Relaxed structures from a DFT study of interstitial H near the interface of HfO2 on GaAs(110)

They can include metastable forms and reference structures, such as a clean host or a free molecule. Learned potentials proposed many of the starting structures, and made any amorphous part.

A periodic cell (As48Ga48H5Hf39O78, charge -1), relaxed in r2SCAN:
218
Lattice="11.3358 0 0 0 12.0234 0 -0.0142 0.5917 27.5038" pbc="T T T"
Ga 8.22 2.275 0.118
As 1.252 0.112 0.299
As 6.904 4.377 0.285
Ga 2.829 2.061 0.434
As 1.308 4.05 0.421
Ga 8.692 10.386 0.486
Ga 8.505 6.171 0.637
Ga 2.657 10.156 0.575
As 1.288 8.083 0.707
As 7.341 8.329 0.651
Ga 2.63 6.031 0.79
Ga 5.833 0.195 2.19
As 9.819 2.179 2.195
Ga 0.026 0.236 2.406
As 4.291 2.129 2.413
Ga 5.65 4.19 2.413
As 4.308 10.247 2.368
Ga 11.312 4.089 2.469
As 4.303 6.214 2.491
Ga 5.69 8.236 2.499
As 9.953 6.147 2.57
As 9.962 10.264 2.552
Ga 11.257 8.213 2.699
As 7.055 0.173 4.34
Ga 8.505 2.146 4.301
As 1.427 0.222 4.438
Ga 2.911 2.169 4.448
As 7.085 4.142 4.409
As 1.461 4.152 4.414
Ga 2.861 10.251 4.402
Ga 2.847 6.199 4.527
Ga 8.469 6.158 4.52
As 7.109 8.209 4.486
Ga 8.486 10.24 4.497
As 1.464 8.235 4.551
As 9.898 2.18 6.333
Ga 5.676 0.173 6.381
Ga 0.024 4.168 6.419
As 4.388 6.182 6.426
As 4.247 10.205 6.435
Ga 11.329 0.194 6.46
As 4.269 2.172 6.482
Ga 5.722 4.148 6.457
H 1.508 6.194 6.495
As 9.928 6.183 6.476
Ga 0.008 8.209 6.542
Ga 5.709 8.227 6.491
As 9.916 10.211 6.48
Ga 2.432 6.181 7.864
Ga 8.502 2.182 8.365
As 1.403 4.072 8.431
As 7.103 12.183 8.378
Ga 2.856 2.13 8.501
As 7.08 4.175 8.488
Ga 8.493 6.186 8.461
As 7.085 8.206 8.512
Ga 2.838 10.22 8.469
Ga 8.532 10.186 8.51
As 1.399 12.194 8.493
As 1.396 8.258 8.551
As 9.954 2.194 10.357
Ga 0.047 4.185 10.42
As 4.107 6.214 10.385
Ga 5.664 12.186 10.357
As 4.255 2.164 10.504
Ga 5.56 4.266 10.459
As 9.922 6.169 10.463
Ga 5.585 8.147 10.481
As 4.211 10.204 10.483
As 9.982 10.159 10.529
Ga 0.042 8.143 10.574
Ga 0.011 12.205 10.552
As 7.263 12.177 12.224
Ga 8.465 2.275 12.263
As 1.53 4.184 12.363
As 7.008 4.197 12.439
Ga 8.375 6.211 12.371
As 7.005 8.22 12.469
Ga 8.548 10.112 12.509
Ga 2.734 10.203 12.493
Ga 2.9 2.135 12.585
Ga 3.047 6.146 12.599
As 1.47 8.097 12.591
As 1.366 12.229 12.644
Ga 5.655 12.102 13.939
As 10 2.324 14.212
Ga 11.32 4.48 14.166
As 9.674 6.235 14.418
Ga 11.186 8.19 14.419
As 4.142 10.226 14.425
Ga 5.69 4.168 14.53
Ga 5.645 8.242 14.533
As 4.332 2.067 14.58
Ga 11.126 12.22 14.621
As 9.796 10.185 14.69
As 4.287 6.179 14.788
H 8.954 2.366 15.307
O 1.133 5 15.48
O 6.492 11.688 15.597
H 6.583 8.496 15.758
O 7.032 4.13 15.963
O 0.41 8.011 16.327
O 0.087 0.726 16.518
Hf 4.372 11.941 16.613
Hf 8.337 5.618 16.733
Hf 1.57 6.251 16.824
O 8.668 7.908 17.217
O 9.082 3.83 17.309
Hf 10.248 9.078 17.322
O 6.542 6.31 17.436
Hf 7.235 11.619 17.382
O 3.09 1.199 17.482
O 5.864 1.206 17.47
O 2.736 10.762 17.482
Hf 10.4 2.337 17.634
Hf 6.931 2.876 17.621
O 3.24 7.504 17.637
O 8.54 1.319 17.699
O 2.896 4.929 17.726
O 5.38 10.524 17.78
O 8.983 10.668 17.821
O 5.101 3.791 17.854
Hf 4.642 5.96 17.997
O 0.258 5.552 18.079
Hf 1.302 12.201 18.061
O 1.089 2.479 18.207
Hf 3.22 3.033 18.386
Hf 3.711 9.309 18.475
O 8.725 5.962 18.746
O 0.077 10.434 18.674
Hf 7.431 7.583 18.926
O 10.818 0.95 19.135
O 10.631 7.957 19.06
O 5.287 7.775 19.231
O 7.252 11.808 19.494
Hf 9.327 11.714 19.599
O 7.165 3.236 19.66
O 10.426 3.477 19.682
Hf 10.551 5.954 19.652
O 2.158 9.081 19.864
O 7.699 9.288 19.889
O 1.935 0.68 19.991
O 4.354 2.148 20.045
O 4.925 5.24 19.98
O 2.266 3.753 20.06
O 4.207 10.38 20.22
Hf 0.725 2.422 20.436
Hf 0.168 9.172 20.371
Hf 6.283 10.491 20.647
O 7.259 6.832 20.828
Hf 8.786 3.405 20.931
O 8.932 1.264 20.975
Hf 5.537 3.464 20.968
O 0.676 6.397 21.052
O 10.134 10.618 21.086
Hf 3.496 0.597 21.243
O 9.414 5.296 21.239
Hf 5.267 6.806 21.257
O 3.294 7.074 21.448
Hf 2.272 5.174 21.559
O 5.428 12.11 21.621
O 10.049 8.048 21.683
Hf 3.128 9.171 21.741
O 5.296 8.836 21.878
O 0.167 1.289 22.086
O 0.893 3.707 22.114
O 7.223 4.344 22.122
O 4.112 4.286 22.247
O 1.143 8.929 22.235
O 7.539 10.863 22.342
O 2.897 1.874 22.585
Hf 8.181 6.27 22.584
O 3.058 11.065 22.572
O 5.936 2.321 22.71
Hf 9.199 9.582 22.74
Hf 9.67 0.897 22.863
O 9.33 2.996 22.855
Hf 0.206 7.255 23.067
O 5.875 6.509 23.18
O 7.745 8.275 23.341
O 1.787 5.898 23.383
Hf 6.263 12.277 23.412
O 9.996 6.061 23.624
Hf 0.943 2.428 23.747
O 10.034 11.148 23.8
Hf 5.802 8.651 23.916
O 3.537 8.818 23.938
O 7.917 1.142 24.05
Hf 4.229 3.047 23.963
Hf 7.607 3.188 24.013
O 10.257 8.608 24.183
O 5.541 10.605 24.305
O 4.593 0.962 24.494
O 7.816 5.332 24.486
O 10.713 1.454 24.614
Hf 3.412 11.393 24.561
O 1.721 12.455 24.667
O 2.427 3.221 24.833
O 4.015 5.043 24.792
O 0.184 4.226 24.887
O 5.928 3.532 25.018
Hf 5.826 5.684 25.207
O 0.882 7.283 25.165
Hf 2.038 5.257 25.291
O 0.963 9.886 25.32
Hf 9.822 5.095 25.386
Hf 11.306 11.679 25.403
O 5.691 7.623 25.567
Hf 2.55 8.545 25.666
O 8.823 3.377 25.783
Hf 10.731 8.584 26.09
O 3.422 10.319 26.308
O 3.116 6.775 26.409
O 9.741 6.796 26.568
O 10.012 10.441 26.598
H 3.874 2.634 26.785
H 6.431 8.896 26.956
As 7.036 0.715 27.492

A periodic cell (As48Ga48H5Hf39O78, charge +1), relaxed in HSE06:
218
Lattice="11.3358 0 0 0 12.0234 0 -0.0142 0.5917 27.5038" pbc="T T T"
Ga 8.213 2.263 0.083
As 1.272 0.104 0.289
As 6.911 4.367 0.273
Ga 2.851 2.04 0.42
As 1.349 4.028 0.433
Ga 8.706 10.37 0.462
Ga 8.518 6.154 0.619
As 7.353 8.31 0.634
Ga 2.67 10.148 0.557
As 1.304 8.075 0.717
Ga 2.638 6.024 0.767
Ga 5.868 0.183 2.189
As 9.835 2.162 2.167
Ga 0.045 0.229 2.38
As 4.316 2.109 2.406
Ga 11.318 4.074 2.439
Ga 5.676 4.159 2.387
As 4.324 10.243 2.359
As 4.35 6.207 2.45
Ga 5.718 8.25 2.476
As 9.982 10.257 2.535
As 9.975 6.135 2.55
Ga 11.262 8.202 2.687
As 7.096 0.17 4.345
Ga 8.56 2.135 4.275
As 1.444 0.21 4.419
Ga 2.938 2.15 4.427
As 1.471 4.137 4.399
As 7.132 4.126 4.375
Ga 2.82 6.184 4.367
Ga 2.887 10.245 4.381
Ga 8.496 6.153 4.483
As 7.154 8.214 4.455
Ga 8.537 10.241 4.485
As 1.478 8.217 4.55
As 4.511 6.178 6.165
As 9.943 2.181 6.335
Ga 0.041 0.192 6.448
Ga 5.71 0.174 6.369
Ga 5.785 4.077 6.405
Ga 0.024 4.188 6.377
Ga 5.766 8.292 6.445
As 4.26 10.216 6.422
As 4.28 2.161 6.469
As 9.934 6.181 6.463
Ga 0.01 8.185 6.511
As 9.96 10.205 6.488
H 3.695 6.142 7.456
Ga 8.53 2.181 8.355
As 1.427 4.144 8.399
As 7.124 12.188 8.368
As 1.418 0.187 8.492
Ga 2.881 2.153 8.489
As 7.1 4.181 8.458
Ga 8.519 6.189 8.466
As 7.106 8.206 8.481
As 1.403 8.25 8.533
Ga 2.873 10.238 8.461
Ga 8.558 10.196 8.504
Ga 2.561 6.195 8.963
As 9.967 2.189 10.347
Ga 0.034 4.181 10.406
Ga 5.696 12.198 10.354
As 4.243 2.149 10.506
Ga 5.634 4.155 10.451
As 9.931 6.177 10.462
Ga 5.652 8.274 10.463
As 4.202 10.239 10.492
As 9.985 10.184 10.526
As 4.296 6.216 10.63
Ga 0.021 8.17 10.578
Ga 0.039 12.212 10.56
As 7.281 12.195 12.222
Ga 8.494 2.286 12.27
As 1.525 4.176 12.346
As 7.029 4.201 12.444
Ga 8.383 6.221 12.369
As 7.028 8.24 12.457
Ga 8.567 10.136 12.521
Ga 2.732 10.22 12.522
Ga 2.904 2.134 12.608
As 1.452 8.124 12.592
Ga 2.959 6.149 12.748
As 1.36 12.24 12.66
Ga 5.671 12.111 13.944
As 10.019 2.36 14.208
Ga 11.325 4.519 14.165
As 9.667 6.257 14.411
Ga 11.17 8.212 14.437
As 4.164 10.236 14.42
Ga 5.7 4.163 14.543
Ga 5.661 8.263 14.52
As 4.346 2.072 14.572
Ga 11.111 12.246 14.648
As 9.785 10.209 14.685
As 4.328 6.194 14.796
H 8.97 2.43 15.297
O 1.176 5.108 15.411
O 6.466 11.697 15.608
H 6.637 8.488 15.721
O 7.019 4.133 15.962
O 0.394 8.043 16.318
O 0.074 0.745 16.515
Hf 4.364 11.95 16.632
Hf 8.322 5.631 16.745
Hf 1.556 6.279 16.843
O 8.655 7.899 17.215
O 9.047 3.831 17.317
Hf 10.228 9.077 17.345
O 6.525 6.31 17.435
Hf 7.226 11.628 17.392
O 3.07 1.216 17.466
O 5.849 1.208 17.478
O 2.73 10.779 17.486
Hf 6.916 2.879 17.629
O 3.223 7.507 17.636
O 8.523 1.326 17.691
Hf 10.379 2.351 17.659
O 2.879 4.938 17.713
O 5.363 10.53 17.779
O 8.97 10.67 17.813
O 5.083 3.8 17.855
O 0.211 5.552 18.037
Hf 4.628 5.956 18.009
Hf 1.291 12.219 18.064
O 1.073 2.48 18.208
Hf 3.2 3.041 18.387
Hf 3.694 9.316 18.48
O 8.71 5.968 18.745
O 0.049 10.441 18.681
Hf 7.412 7.581 18.93
O 10.809 0.955 19.133
O 10.63 7.955 19.058
O 5.268 7.766 19.228
O 7.254 11.801 19.491
Hf 10.54 5.945 19.645
Hf 9.325 11.712 19.602
O 7.149 3.231 19.663
O 10.413 3.476 19.677
O 2.146 9.094 19.866
O 7.674 9.287 19.875
O 1.929 0.696 19.987
O 4.331 2.159 20.043
O 4.904 5.242 19.983
O 2.241 3.765 20.051
O 4.201 10.374 20.219
Hf 0.715 2.424 20.44
Hf 0.157 9.174 20.378
Hf 6.273 10.491 20.648
O 7.239 6.83 20.825
Hf 8.77 3.404 20.931
O 8.935 1.263 20.977
Hf 5.519 3.466 20.968
O 0.663 6.384 21.043
O 10.119 10.613 21.087
Hf 3.49 0.6 21.242
O 9.395 5.296 21.225
Hf 5.251 6.813 21.253
O 3.283 7.077 21.448
Hf 2.264 5.17 21.562
O 5.422 12.118 21.609
O 10.051 8.058 21.681
Hf 3.117 9.173 21.742
O 5.282 8.836 21.877
O 0.16 1.294 22.087
O 0.9 3.697 22.12
O 7.21 4.339 22.114
O 4.101 4.28 22.245
O 1.136 8.925 22.231
O 7.521 10.852 22.342
O 2.892 1.869 22.594
Hf 8.166 6.266 22.577
O 3.055 11.07 22.564
O 5.925 2.324 22.714
Hf 9.191 9.584 22.74
Hf 9.665 0.909 22.87
O 9.309 2.998 22.855
Hf 0.192 7.252 23.055
O 5.868 6.516 23.176
O 7.74 8.271 23.332
O 1.772 5.903 23.378
Hf 6.256 12.277 23.401
O 9.98 6.064 23.614
Hf 0.955 2.41 23.744
O 10.024 11.151 23.797
Hf 5.805 8.657 23.906
O 3.531 8.841 23.938
O 7.906 1.144 24.044
Hf 4.221 3.042 23.964
Hf 7.585 3.187 24.002
O 10.247 8.605 24.18
O 5.534 10.61 24.3
O 4.593 0.957 24.489
O 7.804 5.323 24.474
O 10.718 1.45 24.613
Hf 3.42 11.384 24.552
O 1.717 12.435 24.667
O 2.422 3.219 24.842
O 4 5.044 24.778
O 0.18 4.235 24.9
O 5.915 3.544 25.016
Hf 5.808 5.69 25.18
O 0.877 7.284 25.164
Hf 2.026 5.253 25.276
O 0.955 9.871 25.335
Hf 9.809 5.092 25.364
Hf 11.303 11.67 25.388
O 5.691 7.628 25.555
Hf 2.547 8.542 25.654
O 8.811 3.376 25.781
Hf 10.735 8.573 26.076
O 3.417 10.311 26.305
O 3.108 6.772 26.403
O 9.743 6.778 26.566
O 10.014 10.432 26.597
H 3.915 2.619 26.787
H 6.44 8.838 26.942
As 7.041 0.696 27.494

A periodic cell (As48Ga48H5Hf39O78, net moment 1 μB), relaxed in HSE06:
218
Lattice="11.3358 0 0 0 12.0234 0 -0.0142 0.5917 27.5038" pbc="T T T"
Ga 8.172 2.253 0.084
As 1.239 0.102 0.299
As 6.881 4.363 0.279
Ga 2.821 2.041 0.425
As 1.312 4.031 0.417
Ga 8.656 10.381 0.449
Ga 8.48 6.158 0.62
As 7.314 8.314 0.647
Ga 2.645 10.147 0.563
As 1.274 8.076 0.706
Ga 2.612 6.023 0.757
Ga 5.842 0.183 2.191
As 9.759 2.14 2.16
Ga 0.006 0.226 2.397
As 4.291 2.113 2.407
Ga 11.235 4.045 2.401
Ga 5.645 4.167 2.408
As 4.317 6.209 2.423
As 4.299 10.244 2.363
As 9.933 6.136 2.547
Ga 5.687 8.247 2.506
As 9.915 10.272 2.527
Ga 11.196 8.226 2.662
Ga 2.65 6.162 4.211
Ga 8.512 2.157 4.305
As 1.377 4.096 4.333
As 1.435 0.208 4.423
As 7.073 0.171 4.351
Ga 2.915 2.165 4.429
As 7.074 4.152 4.421
Ga 2.867 10.232 4.391
Ga 8.474 6.155 4.505
As 1.413 8.235 4.501
As 7.104 8.197 4.5
Ga 8.498 10.226 4.511
H 3.559 6.114 5.609
As 9.94 2.182 6.343
Ga 5.69 0.183 6.376
Ga 0.033 4.183 6.387
As 4.257 10.211 6.43
Ga 0.036 0.192 6.455
As 4.273 2.184 6.472
Ga 5.783 4.108 6.51
As 9.94 6.182 6.466
Ga 0.027 8.186 6.524
Ga 5.771 8.288 6.541
As 9.963 10.203 6.492
As 4.626 6.196 6.962
Ga 8.575 2.158 8.393
As 1.484 4.201 8.375
As 7.136 12.189 8.368
As 1.429 0.188 8.496
Ga 2.863 2.174 8.483
As 7.168 4.147 8.51
Ga 8.536 6.193 8.48
As 1.468 8.189 8.513
As 7.173 8.246 8.531
Ga 2.856 10.22 8.459
Ga 8.606 10.22 8.539
Ga 2.882 6.199 8.647
Ga 5.7 12.197 10.348
As 10.032 2.198 10.367
Ga 0.098 4.209 10.374
As 4.262 2.161 10.493
Ga 5.655 4.181 10.466
As 9.964 6.181 10.467
Ga 0.086 8.151 10.545
Ga 5.676 8.246 10.482
As 4.223 10.225 10.481
As 10.049 10.181 10.541
As 4.294 6.217 10.637
Ga 0.08 12.216 10.578
As 7.308 12.193 12.209
Ga 8.527 2.286 12.266
As 1.556 4.185 12.345
Ga 8.412 6.221 12.37
As 7.059 4.198 12.456
As 7.057 8.241 12.48
Ga 8.6 10.133 12.511
Ga 2.767 10.21 12.512
Ga 2.935 2.143 12.597
As 1.481 8.118 12.593
Ga 3.001 6.152 12.746
As 1.407 12.238 12.671
Ga 5.702 12.109 13.935
As 10.046 2.353 14.216
Ga 0.017 4.514 14.159
As 9.693 6.251 14.419
Ga 11.194 8.212 14.428
As 4.191 10.236 14.42
Ga 5.724 4.163 14.542
Ga 5.69 8.264 14.541
As 4.374 2.068 14.568
Ga 11.147 12.241 14.637
As 9.812 10.21 14.69
As 4.355 6.191 14.822
H 9.005 2.407 15.314
O 1.192 5.093 15.424
O 6.493 11.703 15.605
H 6.644 8.505 15.758
O 7.037 4.13 15.971
O 0.409 8.041 16.323
O 0.084 0.743 16.52
Hf 4.371 11.959 16.62
Hf 8.337 5.625 16.745
Hf 1.559 6.279 16.843
O 8.666 7.9 17.217
O 9.059 3.828 17.327
Hf 10.238 9.079 17.335
O 6.54 6.308 17.439
Hf 7.228 11.621 17.392
O 3.078 1.22 17.465
O 5.857 1.206 17.478
O 2.735 10.783 17.48
Hf 10.389 2.345 17.65
Hf 6.923 2.878 17.631
O 3.226 7.512 17.635
O 8.533 1.32 17.705
O 2.882 4.942 17.725
O 5.368 10.533 17.773
O 8.971 10.665 17.82
O 5.088 3.798 17.851
O 0.214 5.553 18.04
Hf 4.633 5.962 17.989
Hf 1.3 12.219 18.063
O 1.079 2.484 18.209
Hf 3.205 3.045 18.388
Hf 3.698 9.321 18.474
O 8.716 5.968 18.748
O 0.056 10.444 18.677
Hf 7.419 7.58 18.925
O 10.817 0.959 19.135
O 10.638 7.956 19.057
O 5.272 7.767 19.221
O 7.254 11.802 19.495
Hf 10.544 5.946 19.646
Hf 9.326 11.722 19.595
O 7.151 3.233 19.665
O 10.418 3.482 19.683
O 2.147 9.099 19.863
O 7.67 9.284 19.881
O 1.932 0.696 19.987
O 4.335 2.16 20.044
O 4.908 5.242 19.98
O 2.246 3.766 20.054
O 4.203 10.376 20.214
Hf 0.717 2.426 20.438
Hf 0.156 9.179 20.373
Hf 6.273 10.493 20.649
O 7.239 6.829 20.823
Hf 8.772 3.408 20.93
O 8.933 1.268 20.973
Hf 5.52 3.472 20.968
O 0.661 6.384 21.046
O 10.115 10.618 21.081
Hf 3.489 0.604 21.243
O 9.393 5.3 21.229
Hf 5.25 6.816 21.243
O 3.281 7.078 21.445
Hf 2.262 5.172 21.564
O 5.418 12.117 21.614
O 10.047 8.061 21.675
Hf 3.114 9.174 21.739
O 5.276 8.838 21.875
O 0.153 1.296 22.085
O 0.897 3.7 22.118
O 7.208 4.339 22.115
O 4.097 4.28 22.246
O 1.132 8.924 22.228
O 7.517 10.857 22.343
O 2.884 1.872 22.591
Hf 8.157 6.266 22.579
O 3.047 11.072 22.559
O 5.919 2.324 22.714
Hf 9.184 9.586 22.733
Hf 9.658 0.908 22.866
O 9.305 2.999 22.854
Hf 0.181 7.254 23.055
O 5.861 6.515 23.17
O 7.73 8.274 23.327
O 1.767 5.909 23.377
Hf 6.248 12.277 23.407
O 9.968 6.067 23.617
Hf 0.942 2.414 23.743
O 10.015 11.152 23.793
Hf 5.793 8.653 23.906
O 3.519 8.848 23.939
O 7.9 1.144 24.042
Hf 4.213 3.041 23.963
Hf 7.58 3.187 24.003
O 10.235 8.608 24.174
O 5.527 10.607 24.3
O 4.58 0.955 24.485
O 7.794 5.324 24.476
O 10.707 1.45 24.61
Hf 3.407 11.382 24.55
O 1.706 12.434 24.667
O 2.412 3.22 24.835
O 3.993 5.039 24.781
O 0.166 4.233 24.886
O 5.908 3.54 25.014
Hf 5.8 5.685 25.188
O 0.853 7.285 25.159
Hf 2.014 5.251 25.274
O 0.931 9.875 25.327
Hf 9.799 5.092 25.37
Hf 11.288 11.672 25.394
O 5.685 7.624 25.552
Hf 2.519 8.545 25.653
O 8.798 3.378 25.781
Hf 10.708 8.576 26.076
O 3.394 10.314 26.303
O 3.085 6.773 26.385
O 9.716 6.785 26.563
O 9.985 10.435 26.59
H 3.878 2.61 26.783
H 6.38 8.849 26.972
As 6.984 0.695 27.471

A periodic cell (As48Ga48H5Hf39O78, net moment 1 μB), relaxed in HSE06:
218
Lattice="11.3358 0 0 0 12.0234 0 -0.0142 0.5917 27.5038" pbc="T T T"
Ga 8.213 2.26 0.098
As 1.26 0.1 0.299
As 6.905 4.362 0.275
Ga 2.845 2.038 0.43
As 1.339 4.029 0.431
Ga 8.688 10.372 0.463
Ga 8.507 6.153 0.626
As 7.339 8.308 0.647
Ga 2.667 10.146 0.57
As 1.297 8.072 0.715
Ga 2.636 6.021 0.784
Ga 5.858 0.178 2.196
As 9.816 2.166 2.179
Ga 0.028 0.225 2.396
As 4.308 2.106 2.413
Ga 11.307 4.073 2.442
Ga 5.677 4.157 2.403
As 4.316 10.236 2.372
As 4.341 6.193 2.475
Ga 5.707 8.238 2.504
As 9.954 10.26 2.535
As 9.962 6.133 2.552
Ga 11.239 8.211 2.686
Ga 8.528 2.156 4.297
As 1.438 0.196 4.425
As 7.088 0.174 4.35
Ga 2.928 2.138 4.441
As 1.457 4.118 4.395
As 7.086 4.147 4.416
Ga 2.821 6.155 4.4
Ga 2.88 10.222 4.407
Ga 8.492 6.143 4.499
As 1.458 8.198 4.529
As 7.14 8.195 4.48
Ga 8.516 10.231 4.502
As 9.934 2.18 6.339
Ga 5.695 0.201 6.371
Ga 0.036 4.173 6.398
Ga 5.673 4.203 6.441
As 4.279 10.231 6.43
Ga 0.03 0.187 6.454
As 4.274 2.189 6.475
As 9.947 6.176 6.467
As 4.118 6.425 6.493
H 3.163 7.743 6.497
Ga 0.036 8.182 6.532
Ga 5.761 8.272 6.482
As 9.961 10.195 6.489
Ga 8.519 2.192 8.355
As 1.455 4.161 8.396
Ga 2.849 10.197 8.446
As 7.123 12.193 8.364
Ga 2.855 2.148 8.478
As 7.09 4.192 8.454
Ga 8.529 6.182 8.472
As 1.437 8.18 8.543
As 7.132 8.21 8.497
Ga 8.566 10.203 8.51
As 1.417 12.191 8.492
Ga 2.832 6.167 8.599
As 9.979 2.202 10.339
Ga 5.686 12.189 10.344
Ga 0.064 4.194 10.384
As 4.248 2.151 10.491
Ga 5.643 4.169 10.454
As 9.94 6.173 10.468
Ga 5.655 8.241 10.464
As 4.207 10.22 10.475
As 9.998 10.174 10.528
As 4.283 6.202 10.566
Ga 0.045 8.156 10.551
Ga 0.033 12.212 10.551
As 7.284 12.187 12.212
Ga 8.503 2.278 12.26
As 1.534 4.171 12.34
Ga 8.389 6.213 12.368
As 7.037 4.191 12.452
As 7.031 8.231 12.466
Ga 8.571 10.126 12.512
Ga 2.744 10.21 12.502
Ga 2.916 2.13 12.59
As 1.461 8.116 12.582
As 1.373 12.234 12.649
Ga 2.977 6.145 12.684
Ga 5.68 12.105 13.937
As 10.026 2.344 14.206
Ga 0 4.503 14.158
As 9.679 6.246 14.413
Ga 11.187 8.202 14.427
As 4.164 10.235 14.415
Ga 5.699 4.16 14.538
Ga 5.656 8.254 14.521
As 4.349 2.063 14.57
Ga 11.132 12.235 14.634
As 9.802 10.199 14.685
As 4.311 6.186 14.777
H 8.981 2.403 15.3
O 1.164 5.066 15.436
O 6.478 11.693 15.606
H 6.614 8.48 15.738
O 7.022 4.13 15.967
O 0.405 8.03 16.321
O 0.084 0.739 16.516
Hf 4.37 11.948 16.62
Hf 8.329 5.621 16.738
Hf 1.568 6.268 16.832
O 8.661 7.898 17.215
O 9.059 3.823 17.314
Hf 10.236 9.074 17.334
O 6.534 6.306 17.438
Hf 7.228 11.619 17.39
O 3.08 1.211 17.47
O 5.858 1.203 17.475
O 2.735 10.775 17.484
Hf 10.389 2.341 17.648
Hf 6.924 2.874 17.629
O 3.236 7.503 17.636
O 8.532 1.318 17.699
O 2.891 4.933 17.715
O 5.369 10.527 17.775
O 8.974 10.664 17.816
O 5.092 3.794 17.861
Hf 4.637 5.954 18.007
O 0.237 5.557 18.055
Hf 1.299 12.214 18.062
O 1.081 2.477 18.209
Hf 3.208 3.038 18.388
Hf 3.701 9.313 18.476
O 8.72 5.962 18.741
O 0.057 10.438 18.677
Hf 7.422 7.575 18.926
O 10.817 0.953 19.132
O 10.631 7.955 19.06
O 5.277 7.762 19.229
O 7.258 11.797 19.493
Hf 10.548 5.946 19.646
Hf 9.33 11.713 19.596
O 7.155 3.228 19.665
O 10.419 3.475 19.678
O 2.151 9.092 19.865
O 7.675 9.28 19.878
O 1.935 0.692 19.988
O 4.339 2.155 20.047
O 4.911 5.24 19.986
O 2.25 3.762 20.053
O 4.208 10.368 20.217
Hf 0.72 2.423 20.437
Hf 0.161 9.174 20.375
Hf 6.278 10.487 20.65
O 7.247 6.825 20.824
Hf 8.777 3.402 20.93
O 8.94 1.262 20.975
Hf 5.526 3.465 20.971
O 0.668 6.382 21.049
O 10.121 10.612 21.084
Hf 3.493 0.6 21.245
O 9.4 5.295 21.228
Hf 5.258 6.812 21.251
O 3.288 7.074 21.45
Hf 2.268 5.168 21.566
O 5.423 12.112 21.613
O 10.054 8.056 21.682
Hf 3.12 9.17 21.742
O 5.285 8.834 21.879
O 0.163 1.292 22.086
O 0.902 3.696 22.118
O 7.216 4.335 22.117
O 4.105 4.276 22.249
O 1.139 8.922 22.229
O 7.525 10.851 22.343
O 2.893 1.869 22.594
Hf 8.169 6.263 22.58
O 3.056 11.067 22.562
O 5.927 2.319 22.714
Hf 9.195 9.581 22.741
Hf 9.669 0.904 22.868
O 9.315 2.994 22.854
Hf 0.196 7.251 23.059
O 5.873 6.513 23.175
O 7.742 8.27 23.333
O 1.777 5.901 23.381
Hf 6.258 12.274 23.405
O 9.982 6.063 23.617
Hf 0.955 2.411 23.744
O 10.027 11.149 23.797
Hf 5.804 8.652 23.91
O 3.53 8.844 23.944
O 7.91 1.14 24.042
Hf 4.223 3.038 23.966
Hf 7.594 3.183 24.008
O 10.252 8.604 24.18
O 5.538 10.605 24.302
O 4.591 0.952 24.486
O 7.808 5.321 24.477
O 10.72 1.447 24.611
Hf 3.418 11.377 24.554
O 1.719 12.433 24.667
O 2.423 3.219 24.838
O 4.005 5.04 24.786
O 0.181 4.234 24.897
O 5.919 3.538 25.014
Hf 5.814 5.683 25.19
O 0.878 7.282 25.164
Hf 2.029 5.252 25.284
O 0.954 9.872 25.333
Hf 9.812 5.091 25.372
Hf 11.305 11.669 25.396
O 5.693 7.622 25.555
Hf 2.543 8.541 25.666
O 8.814 3.375 25.781
Hf 10.731 8.573 26.082
O 3.415 10.312 26.308
O 3.107 6.771 26.41
O 9.739 6.781 26.565
O 10.008 10.43 26.595
H 3.898 2.61 26.783
H 6.42 8.843 26.959
As 7.028 0.699 27.49
